Q: What does DFT (r2SCAN) give for the Y₂B₅ (11-1) surface in P2₁/c?
A: The γ_surf is 1.65 J/m2.

Task: estimate the DFT (PBEsol) result for PbNb₆TaZr₂ in P4/mmm.
Answer: density 9.86 g/cm3 and D(EF) 1.12 per eV per atom

Q: What does DFT (r2SCAN) give for IrRu₇O₁₆ in Immm?
A: The cell volume per atom is 10.5 Å3/atom.

Task: estimate the DFT (PBEsol) result for Zn(OH)₂·H₂O in P1.
Answer: rigidity modulus 15 GPa and Young's modulus of elasticity 39 GPa